DFT results

amorphous InGaZnO4 (cooled at 270 K/ps), H atom (neighbours Ga at 1.67 Å (which has 4 O), Zn at 1.82 Å (4 O); nearest O at 2.44 and 2.47 Å) at interstitial H (charge -1; as H on metal; nearest metals Ga at 1.7 Å, Zn at 1.8 Å, Zn at 2.6 Å, In at 3.0 Å and Ga at 3.1 Å) by LAK on r2SCAN geometries (remark: such values missed their lab check, which had only other elements; a learned potential made the glass; usually not the lowest form at this charge) => ²H NMR quadrupolar coupling parameter C_Q 0.069 MHz, η (EFG) 0.16